Relaxed structures from a DFT study of these cases:
- Al on Ga's site with added H near the interface of amorphous SiO2 on β-Ga2O3(-201)
- Al on Ga's site near the interface of amorphous SiO2 on β-Ga2O3(-201)

They can include metastable forms and reference structures, such as a clean host or a free molecule. Learned potentials proposed many of the starting structures, and made any amorphous part.

A periodic cell (AlGa59O156Si33, charge +1, net moment 1 μB), relaxed in r2SCAN:
249
Lattice="10.5862 0 0 0.3246 10.5813 0 0 0 27.0751" pbc="T T T"
Ga 4.107 6.829 0.3
Ga 8.004 0.586 0.373
Ga 10.27 2.885 0.64
Ga 1.768 4.755 0.686
O 9.789 1.103 0.847
O 3.521 5.159 0.846
O 5.83 7.162 0.906
O 8.059 9.386 0.894
O 1.431 3.023 1.126
O 8.98 6.535 1.063
O 2.076 0.321 1.226
Ga 6.386 8.828 1.31
O 10.778 8.876 1.271
O 6.951 1.628 1.417
O 3.043 7.989 1.387
O 4.122 2.372 1.478
O 6.303 4.47 1.467
O 5.145 10.099 1.526
O 9.081 3.85 1.587
O 0.848 5.96 1.704
Ga 4.564 4.082 2.214
Ga 0.159 0.07 2.28
Ga 5.323 1.203 2.334
Ga 7.449 3.227 2.306
Ga 6.591 6.098 2.337
Ga 9.045 8.443 2.265
Ga 2.48 2.085 2.405
Ga 1.488 7.537 2.43
Ga 3.531 9.597 2.411
Ga 9.702 5.45 2.542
O 7.209 7.987 2.978
O 0.794 1.514 3.322
O 1.717 9.303 3.334
O 9.531 10.039 3.264
O 2.99 3.667 3.409
O 5.089 5.666 3.402
O 10.054 7.274 3.418
O 3.491 0.73 3.455
O 5.788 2.862 3.458
O 7.963 5.304 3.462
O 6.362 0.095 3.648
O 8.527 2.271 3.671
O 4.534 8.532 3.688
O 10.717 4.377 3.757
O 2.324 6.534 3.807
Ga 8.038 0.589 4.161
Ga 10.229 2.673 4.197
Ga 1.851 4.811 4.228
Ga 6.198 9.032 4.248
Ga 4.053 6.862 4.27
Ga 1.556 9.404 5.22
Ga 3.403 0.923 5.289
Ga 5.592 3.062 5.258
Ga 7.778 5.194 5.299
Ga 9.951 7.302 5.276
O 5.079 1.393 5.879
O 7.269 3.534 5.897
O 9.455 5.648 5.917
O 1.035 7.762 5.874
O 3.221 9.83 5.871
O 0.055 0.023 5.996
O 7.881 0.684 6.049
O 6.583 6.384 6.039
O 8.734 8.485 5.988
O 2.243 2.131 6.053
O 10.07 2.808 6.076
O 4.451 4.239 6.095
O 1.688 4.913 6.1
O 3.869 7.021 6.123
O 6.019 9.138 6.082
Ga 9.407 10.025 7.008
Ga 6.099 0.331 7.083
Ga 0.682 1.551 7.059
Ga 8.3 2.444 7.092
Ga 2.884 3.656 7.085
Ga 10.493 4.535 7.105
Ga 5.057 5.772 7.112
Ga 2.094 6.652 7.084
Ga 7.214 7.884 7.072
Ga 4.245 8.779 7.123
O 9.49 1.204 8.083
O 1.096 3.291 8.113
O 3.293 5.407 8.131
O 0.551 6.056 8.139
O 5.471 7.54 8.132
O 2.698 8.182 8.131
O 7.617 9.623 8.055
O 4.889 10.323 8.149
O 6.762 1.823 8.169
O 8.925 3.961 8.198
O 10.404 8.928 8.241
O 1.691 0.474 8.294
O 3.902 2.594 8.341
O 8.226 6.822 8.346
O 6.087 4.732 8.382
Ga 9.947 7.25 8.812
Ga 1.505 9.38 8.826
Ga 3.366 0.925 8.911
Ga 5.589 3.04 8.898
Ga 7.763 5.156 8.985
Ga 9.307 1.367 9.943
Ga 7.514 9.694 9.868
Ga 0.953 3.386 9.969
Ga 3.119 5.512 9.975
Ga 5.291 7.66 9.978
O 9.192 10.227 10.363
O 0.414 1.74 10.547
O 2.622 3.843 10.553
O 4.795 5.993 10.575
O 7.01 8.024 10.587
O 3.171 1.084 10.743
O 9.778 7.274 10.678
O 1.325 9.419 10.671
O 5.549 3.172 10.763
O 10.354 4.537 10.826
O 1.999 6.745 10.766
O 4.197 8.879 10.751
O 7.582 5.336 10.918
O 8.183 2.437 10.982
O 6.216 0.103 11.089
Al 8.169 7.082 11.632
Ga 10.261 9.22 11.596
Ga 0.465 6.124 11.685
Ga 2.635 8.343 11.746
Ga 5.717 4.814 11.752
Ga 1.441 0.702 11.868
Ga 3.533 2.7 11.905
Ga 8.824 3.995 11.862
Ga 6.501 1.922 11.964
Ga 4.569 10.417 11.994
O 8.701 8.711 12.456
O 10.381 0.17 12.661
O 4.798 1.524 12.706
Ga 7.282 9.786 12.726
O 2.866 9.995 12.694
O 4.109 4.265 12.753
O 9.22 5.78 12.812
O 0.642 7.872 12.808
O 1.934 2.261 12.891
O 1.413 5.127 12.989
O 6.963 3.592 13.101
O 3.481 7.304 13.101
O 5.625 9.32 13.247
O 7.501 0.851 13.298
O 9.704 3 13.302
O 5.717 5.854 13.304
O 7.287 7.158 13.404
Ga 9.242 1.244 13.527
Ga 3.121 5.585 13.502
Ga 0.856 3.504 13.69
Ga 5.215 7.618 13.758
Si 8.471 6.336 14.187
Si 0.402 7.918 14.429
Si 6.912 3.846 14.747
O 9.501 7.37 14.894
O 0.764 9.401 14.942
O 7.88 5.133 15.076
O 1.404 6.869 15.1
O 0.716 4.145 15.406
O 9.321 0.607 15.486
O 7.585 2.543 15.47
O 5.461 3.995 15.466
O 4.937 7.285 15.494
O 3.099 5.237 15.551
Si 1.438 5.476 15.914
Si 0.513 10.498 16.086
O 1.206 1.158 16.286
Si 8.086 1.336 16.391
O 3.183 2.901 16.398
Si 4.141 4.194 16.358
Si 4.909 8.118 16.823
O 3.968 9.463 16.824
O 6.914 0.37 16.909
O 6.454 8.528 17.169
Si 2.136 2.068 17.302
O 0.943 5.829 17.386
O 0.401 9.655 17.436
O 8.945 1.779 17.666
O 4.438 4.7 17.866
Si 6.795 9.836 18.043
O 4.273 7.271 18.066
O 3.107 1.157 18.191
O 8.067 4.15 18.181
O 1.275 2.964 18.341
Si 3.842 10.197 18.279
O 9.148 6.428 18.693
Si 4.862 5.976 18.817
O 6.47 6.15 18.797
Si 10.77 6.27 18.751
O 5.391 10.177 18.837
Si 8.453 2.741 18.864
Si 0.982 9.259 18.912
Si 7.893 5.481 19.097
O 2.564 9.546 19.066
O 8.03 9.567 19.052
O 0.776 7.69 19.193
O 7.101 2.147 19.539
Si 0.618 3.474 19.75
O 0.544 5.09 19.781
O 9.709 2.856 19.862
O 10.576 10.116 19.87
O 4.296 5.906 20.327
Si 9.032 9.812 20.313
O 7.893 4.994 20.636
Si 6.958 1.552 21.058
O 1.405 3.059 21.07
O 8.131 0.463 21.159
O 5.508 0.878 21.282
O 9.128 8.548 21.318
O 3.331 10.283 21.719
Si 4.39 5.603 21.939
Si 7.299 4.369 22.017
O 7.328 2.752 22.063
Si 4.151 0.82 22.166
O 3.558 2.304 22.162
O 5.735 4.738 22.159
Si 2.35 3.34 22.349
O 3.033 4.804 22.343
O 0.908 8.781 22.541
Si 9.85 8.646 22.779
Si 2.181 9.78 22.819
O 4.517 6.893 22.914
O 8.275 4.924 23.166
O 1.2 0.589 23.29
O 9.304 9.999 23.503
O 9.339 7.339 23.586
O 4.564 0.522 23.699
O 1.489 3.095 23.726
O 3.08 9.198 24.025
Si 8.274 6.221 24.132
O 6.737 6.645 24.241
Si 0.936 1.718 24.393
Si 5.227 7.187 24.378
O 9.943 1.601 24.746
O 5.542 8.766 24.659
Si 4.419 9.899 24.652
Si 9.014 0.242 24.893
O 8.71 5.795 25.613
O 4.286 6.672 25.574
O 7.69 0.72 25.655
O 1.682 1.415 25.815
O 9.939 9.697 25.917
O 4.095 10.467 26.134
O 0.24 7.216 26.311
O 1.818 9.358 26.332
Si 2.268 0.157 26.668
O 10.712 4.623 26.712
Si 0.384 8.768 26.693
Si 9.789 6.032 26.766

A periodic cell (AlGa59O156Si33, charge +2), relaxed in HSE06:
249
Lattice="10.5862 0 0 0.3246 10.5813 0 0 0 27.0751" pbc="T T T"
Ga 4.115 6.823 0.299
Ga 8.007 0.59 0.358
Ga 10.269 2.897 0.644
Ga 1.764 4.763 0.682
O 9.781 1.12 0.848
O 3.514 5.165 0.853
O 5.828 7.167 0.922
O 8.06 9.398 0.903
O 1.429 3.033 1.124
O 8.986 6.541 1.065
O 2.073 0.323 1.218
Ga 6.391 8.832 1.298
O 10.779 8.882 1.275
O 6.958 1.63 1.415
O 3.052 7.99 1.389
O 4.124 2.38 1.485
O 6.302 4.479 1.48
O 5.154 10.1 1.535
O 9.086 3.856 1.604
O 0.852 5.962 1.715
Ga 4.562 4.089 2.209
Ga 0.155 0.084 2.268
Ga 5.327 1.211 2.317
Ga 7.447 3.229 2.29
Ga 6.586 6.107 2.346
Ga 9.045 8.458 2.268
Ga 2.48 2.096 2.398
Ga 1.494 7.546 2.417
Ga 3.529 9.606 2.396
Ga 9.702 5.462 2.537
O 7.204 8.009 2.979
O 0.787 1.526 3.313
O 1.716 9.31 3.331
O 9.532 10.055 3.262
O 3.48 0.738 3.449
O 2.986 3.678 3.405
O 5.085 5.679 3.408
O 10.049 7.287 3.419
O 5.791 2.87 3.455
O 7.966 5.335 3.468
O 6.356 0.119 3.658
O 8.523 2.29 3.68
O 4.522 8.552 3.696
O 10.711 4.394 3.772
O 2.316 6.551 3.815
Ga 8.036 0.606 4.145
Ga 10.228 2.686 4.183
Ga 1.849 4.824 4.213
Ga 6.188 9.054 4.229
Ga 4.046 6.879 4.256
Ga 5.61 3.063 5.249
Ga 1.57 9.402 5.207
Ga 3.416 0.923 5.274
Ga 7.795 5.195 5.293
Ga 9.966 7.3 5.267
O 5.083 1.403 5.883
O 7.279 3.542 5.905
O 9.464 5.656 5.928
O 1.039 7.773 5.884
O 3.225 9.841 5.877
O 0.08 0.017 6.012
O 7.899 0.69 6.045
O 8.76 8.479 6.008
O 2.267 2.123 6.068
O 10.09 2.804 6.076
O 4.475 4.232 6.11
O 1.71 4.912 6.097
O 6.607 6.375 6.062
O 3.879 7.024 6.12
O 6.032 9.141 6.073
Ga 0.702 1.55 7.046
Ga 9.422 10.029 6.986
Ga 6.108 0.34 7.066
Ga 8.315 2.442 7.082
Ga 2.904 3.655 7.068
Ga 10.518 4.533 7.089
Ga 5.069 5.776 7.094
Ga 2.112 6.657 7.072
Ga 7.224 7.893 7.053
Ga 4.254 8.787 7.111
O 7.625 9.639 8.041
O 9.499 1.208 8.094
O 1.121 3.295 8.114
O 3.312 5.417 8.135
O 0.569 6.061 8.124
O 5.477 7.551 8.125
O 2.706 8.193 8.13
O 4.899 10.33 8.148
O 6.769 1.831 8.167
O 8.943 3.963 8.187
O 1.694 0.491 8.318
O 10.398 8.954 8.264
O 3.907 2.61 8.362
O 6.087 4.747 8.396
O 8.233 6.84 8.358
Ga 9.966 7.256 8.766
Ga 1.51 9.391 8.811
Ga 3.378 0.934 8.901
Ga 5.6 3.048 8.89
Ga 7.775 5.157 8.931
Ga 7.517 9.723 9.835
Ga 9.334 1.357 9.941
Ga 1.014 3.369 9.956
Ga 3.17 5.516 9.969
Ga 5.312 7.668 9.957
O 9.171 10.239 10.424
O 0.426 1.755 10.577
O 2.66 3.864 10.591
O 4.83 6.015 10.605
O 7.028 8.051 10.556
O 3.188 1.097 10.744
O 9.819 7.264 10.65
O 1.321 9.41 10.669
O 5.572 3.202 10.766
O 10.414 4.535 10.799
O 2.042 6.74 10.774
O 4.235 8.871 10.776
O 7.624 5.341 10.9
O 8.199 2.445 10.974
O 6.211 0.106 11.08
Al 8.211 7.071 11.498
Ga 10.258 9.208 11.616
Ga 0.508 6.117 11.66
Ga 2.639 8.364 11.69
Ga 8.904 3.979 11.795
Ga 5.772 4.844 11.763
Ga 1.467 0.718 11.88
Ga 6.516 1.944 11.944
Ga 3.577 2.767 11.934
Ga 4.579 10.466 11.949
O 8.67 8.63 12.472
O 10.401 0.157 12.672
O 4.817 1.561 12.694
Ga 7.301 9.79 12.672
O 2.897 9.99 12.68
O 4.212 4.376 12.791
O 9.281 5.711 12.805
O 0.612 7.858 12.807
O 1.975 2.281 12.902
O 1.417 5.098 12.981
O 6.892 3.661 13.113
O 3.399 7.292 13.118
O 5.992 6.284 13.19
O 7.245 6.955 13.241
O 7.52 0.852 13.25
O 9.706 2.982 13.281
O 5.649 9.371 13.262
Ga 9.253 1.227 13.533
Ga 3.079 5.569 13.544
Ga 0.85 3.486 13.693
Ga 4.954 7.84 13.846
Si 8.52 6.221 14.152
Si 0.349 7.905 14.419
Si 6.865 3.813 14.764
O 9.421 7.356 14.839
O 0.697 9.377 14.956
O 7.835 5.112 15.066
O 1.326 6.838 15.094
O 0.682 4.136 15.397
O 9.299 0.614 15.487
O 7.519 2.505 15.46
O 5.42 4.041 15.46
O 4.915 7.284 15.521
O 3.056 5.24 15.569
Si 1.388 5.461 15.93
Si 0.483 10.489 16.099
O 1.189 1.14 16.28
Si 8.055 1.32 16.402
O 3.156 2.9 16.388
Si 4.105 4.194 16.379
O 3.953 9.426 16.84
O 6.904 0.335 16.917
Si 4.901 8.095 16.879
O 6.445 8.503 17.189
Si 2.122 2.051 17.299
O 0.886 5.819 17.387
O 0.378 9.654 17.444
O 8.915 1.793 17.654
O 4.416 4.686 17.879
O 4.264 7.238 18.098
Si 6.783 9.814 18.064
O 3.113 1.141 18.157
O 8.054 4.144 18.204
O 1.275 2.944 18.341
Si 3.824 10.182 18.286
O 9.129 6.414 18.733
O 6.454 6.121 18.822
Si 10.746 6.26 18.773
O 5.371 10.152 18.837
Si 8.443 2.735 18.88
Si 4.851 5.944 18.855
Si 0.957 9.252 18.922
Si 7.878 5.462 19.135
O 8.008 9.549 19.073
O 2.537 9.553 19.064
O 0.767 7.68 19.182
O 7.104 2.128 19.556
Si 0.621 3.459 19.753
O 0.547 5.074 19.778
O 9.715 2.84 19.852
O 10.547 10.1 19.872
Si 9.011 9.791 20.336
O 4.284 5.869 20.353
O 7.877 4.964 20.663
Si 6.944 1.534 21.075
O 1.411 3.051 21.066
O 8.107 0.436 21.179
O 5.489 0.872 21.275
O 9.126 8.525 21.327
O 3.327 10.264 21.723
Si 7.286 4.343 22.048
Si 4.382 5.577 21.97
O 7.315 2.729 22.08
Si 4.141 0.803 22.171
O 3.542 2.281 22.174
O 5.725 4.713 22.183
Si 2.342 3.322 22.359
O 3.026 4.783 22.366
O 0.909 8.765 22.54
Si 9.855 8.617 22.785
Si 2.179 9.763 22.823
O 4.516 6.874 22.927
O 8.264 4.897 23.189
O 1.2 0.571 23.288
O 9.302 9.96 23.513
O 9.354 7.302 23.578
O 4.568 0.499 23.694
O 1.467 3.078 23.721
O 3.077 9.186 24.028
Si 8.276 6.207 24.137
O 6.748 6.654 24.231
Si 0.921 1.7 24.384
Si 5.234 7.176 24.385
O 9.93 1.581 24.723
O 5.531 8.754 24.676
Si 4.413 9.887 24.653
Si 9.005 0.225 24.886
O 7.685 0.71 25.645
O 8.704 5.797 25.622
O 4.306 6.65 25.581
O 1.661 1.406 25.809
O 9.934 9.704 25.933
O 4.083 10.471 26.127
O 0.234 7.221 26.317
O 1.812 9.355 26.335
Si 2.258 0.156 26.66
O 10.706 4.632 26.722
Si 0.378 8.771 26.696
Si 9.785 6.037 26.769

A periodic cell (AlGa59O156Si33, charge +2), relaxed in HSE06:
249
Lattice="10.5862 0 0 0.3246 10.5813 0 0 0 27.0751" pbc="T T T"
Ga 4.125 6.831 0.297
Ga 8.018 0.598 0.355
Ga 10.283 2.905 0.627
Ga 1.777 4.771 0.672
O 9.793 1.13 0.844
O 3.526 5.174 0.856
O 5.839 7.178 0.916
O 8.072 9.408 0.903
O 1.439 3.045 1.126
O 8.999 6.551 1.062
O 2.077 0.333 1.221
Ga 6.403 8.841 1.287
O 10.788 8.888 1.271
O 6.973 1.639 1.415
O 3.064 8 1.384
O 4.135 2.389 1.48
O 6.314 4.489 1.47
O 5.167 10.11 1.53
O 9.103 3.864 1.593
O 0.866 5.972 1.705
Ga 4.575 4.099 2.201
Ga 0.172 0.093 2.258
Ga 5.34 1.221 2.31
Ga 7.463 3.243 2.278
Ga 6.6 6.117 2.334
Ga 9.058 8.466 2.264
Ga 2.492 2.106 2.394
Ga 1.505 7.555 2.408
Ga 3.542 9.615 2.389
Ga 9.72 5.47 2.526
O 7.218 8.017 2.974
O 0.806 1.531 3.311
O 1.734 9.316 3.326
O 9.547 10.066 3.255
O 3.498 0.748 3.446
O 5.805 2.883 3.447
O 3.003 3.683 3.407
O 5.101 5.689 3.4
O 10.067 7.296 3.413
O 7.982 5.343 3.451
O 6.367 0.132 3.654
O 8.537 2.307 3.672
O 4.535 8.563 3.693
O 0.143 4.406 3.764
O 2.327 6.56 3.809
Ga 8.05 0.621 4.125
Ga 10.246 2.697 4.166
Ga 1.867 4.833 4.209
Ga 4.059 6.889 4.243
Ga 6.204 9.063 4.218
Ga 5.625 3.084 5.237
Ga 1.597 9.406 5.198
Ga 3.445 0.934 5.27
Ga 7.814 5.212 5.273
Ga 9.987 7.306 5.259
O 5.109 1.425 5.886
O 7.297 3.561 5.893
O 9.486 5.659 5.914
O 1.056 7.784 5.886
O 3.246 9.856 5.876
O 0.109 0.021 6.002
O 7.927 0.713 6.027
O 6.623 6.396 6.031
O 8.78 8.496 5.984
O 2.304 2.132 6.079
O 10.127 2.806 6.061
O 4.482 4.248 6.093
O 1.726 4.922 6.098
O 3.887 7.036 6.109
O 6.051 9.162 6.062
Ga 0.737 1.552 7.027
Ga 8.345 2.447 7.04
Ga 7.243 7.913 7.033
Ga 9.447 10.031 6.962
Ga 6.135 0.357 7.058
Ga 2.93 3.67 7.076
Ga 10.55 4.543 7.076
Ga 5.085 5.794 7.067
Ga 2.127 6.671 7.075
Ga 4.274 8.802 7.105
O 7.657 9.675 8.02
O 9.534 1.206 8.06
O 1.15 3.311 8.122
O 3.33 5.43 8.136
O 0.586 6.077 8.131
O 5.492 7.562 8.095
O 2.727 8.207 8.131
O 4.924 10.35 8.145
O 6.816 1.843 8.176
O 8.987 3.94 8.164
O 1.708 0.501 8.327
O 6.106 4.75 8.339
O 8.277 6.839 8.281
O 10.414 8.976 8.273
O 3.939 2.628 8.38
Ga 7.805 5.159 8.834
Ga 9.978 7.276 8.774
Ga 1.531 9.396 8.825
Ga 3.397 0.948 8.903
Ga 5.638 3.064 8.887
Ga 7.519 9.778 9.819
Ga 9.402 1.336 9.876
Ga 5.36 7.689 9.932
Ga 1.043 3.413 9.962
Ga 3.228 5.535 9.971
O 7.098 8.071 10.404
O 9.174 10.264 10.453
O 0.448 1.794 10.578
O 2.697 3.89 10.603
O 4.902 6.019 10.569
O 3.183 1.109 10.746
O 7.715 5.279 10.741
O 9.829 7.3 10.665
O 1.338 9.403 10.687
O 5.696 3.238 10.765
O 10.478 4.619 10.819
O 2.12 6.775 10.793
O 4.292 8.906 10.751
O 6.207 0.142 11.09
O 8.377 2.355 11.16
Al 8.148 7.047 11.475
Ga 10.237 9.157 11.631
Ga 0.578 6.189 11.661
Ga 2.732 8.383 11.684
Ga 8.922 4.128 11.755
Ga 5.808 4.879 11.79
Ga 1.487 0.698 11.869
Ga 4.599 10.508 11.928
Ga 6.455 1.992 12.007
Ga 3.529 2.834 11.999
O 6.554 6.656 12.528
O 8.574 8.581 12.488
O 10.39 0.172 12.624
O 4.765 1.621 12.708
Ga 7.32 9.844 12.703
O 2.929 9.993 12.683
O 4.238 4.456 12.803
O 8.996 5.865 12.807
O 0.579 7.843 12.833
Ga 9.188 1.469 12.861
O 1.94 2.304 12.904
O 1.456 5.149 12.998
O 3.614 7.303 13.079
O 7.515 0.919 13.247
O 9.71 3.164 13.241
O 6.858 3.716 13.165
O 5.658 9.502 13.312
Ga 3.112 5.65 13.62
Ga 0.859 3.536 13.726
O 6.87 6.929 13.907
Ga 5.031 7.993 13.984
Si 8.413 6.25 14.285
Si 0.335 7.897 14.461
Si 6.899 3.774 14.841
O 9.431 7.323 14.92
O 0.71 9.367 14.952
O 1.369 6.835 15.077
O 7.952 4.998 15.171
O 0.685 4.157 15.426
O 7.472 2.425 15.489
O 5.432 4.06 15.497
O 9.205 0.42 15.643
O 3.058 5.22 15.605
O 4.731 7.31 15.573
Si 1.391 5.479 15.963
Si 0.418 10.454 16.125
O 1.125 1.128 16.306
Si 8.033 1.237 16.433
O 3.144 2.865 16.404
Si 4.103 4.155 16.412
O 3.849 9.423 16.927
O 6.811 0.341 16.986
Si 4.786 8.093 16.954
O 6.34 8.499 17.21
Si 2.068 2.035 17.306
O 0.863 5.877 17.398
O 0.461 9.559 17.448
O 8.856 1.788 17.689
O 4.402 4.649 17.914
Si 6.706 9.804 18.1
O 3.039 1.142 18.21
O 8.033 4.161 18.224
O 4.185 7.198 18.155
O 1.236 2.964 18.333
Si 3.757 10.19 18.37
O 6.423 6.131 18.823
Si 10.718 6.271 18.802
O 9.1 6.431 18.757
Si 8.406 2.744 18.893
Si 4.827 5.913 18.885
O 5.307 10.136 18.9
Si 0.939 9.23 18.962
O 7.936 9.506 19.098
Si 7.849 5.475 19.153
O 2.507 9.551 19.187
O 0.749 7.665 19.27
O 7.062 2.169 19.588
Si 0.588 3.456 19.755
O 0.515 5.069 19.782
O 10.486 10.099 19.848
O 9.681 2.845 19.869
Si 8.962 9.781 20.333
O 4.285 5.825 20.388
O 7.826 4.985 20.684
Si 6.925 1.551 21.093
O 1.396 3.058 21.065
O 8.07 0.433 21.175
O 5.467 0.898 21.296
O 9.103 8.526 21.338
O 3.317 10.283 21.744
Si 4.371 5.563 22.006
O 7.319 2.73 22.11
Si 7.269 4.343 22.073
Si 4.125 0.823 22.192
O 3.516 2.296 22.204
O 5.707 4.694 22.248
Si 2.311 3.334 22.366
O 2.999 4.793 22.399
O 0.9 8.777 22.541
Si 9.846 8.627 22.784
Si 2.17 9.772 22.834
O 4.514 6.877 22.938
O 8.263 4.907 23.199
O 1.183 0.574 23.31
O 9.293 9.971 23.512
O 9.357 7.314 23.59
O 4.561 0.512 23.712
O 1.43 3.091 23.725
O 3.069 9.192 24.037
Si 8.278 6.218 24.141
O 6.752 6.673 24.241
Si 0.903 1.711 24.393
Si 5.234 7.184 24.39
O 9.914 1.59 24.742
O 5.523 8.762 24.691
Si 4.406 9.896 24.66
Si 8.993 0.231 24.885
O 7.672 0.709 25.648
O 8.706 5.803 25.626
O 4.308 6.649 25.584
O 1.65 1.427 25.82
O 9.925 9.709 25.933
O 4.077 10.484 26.134
O 0.242 7.23 26.311
O 1.807 9.373 26.334
Si 2.252 0.172 26.66
O 10.72 4.64 26.713
Si 0.377 8.78 26.691
Si 9.795 6.045 26.762
